Simulation summary

vacancy-compensated Nd-doped Pca2₁ HfO₂, Nd on 6.25% of cation sites and vacancies on 1.56% of O sites, (111)-oriented film at +2% epitaxial strain, biaxial, one Hf₃₀Nd₂O₆₃ special quasirandom structure, uniform switching through the Pbcm phase, oxygen ions passing through the cation planes / DFT-r2SCAN (remark: not checked against measurements) / switching barrier: 175.8 meV per formula unit / energy of the reversed state relative to the start, with the dopants left in place: 0.0 meV per formula unit / spontaneous polarization (half the charge switched along c): 72.0 μC/cm²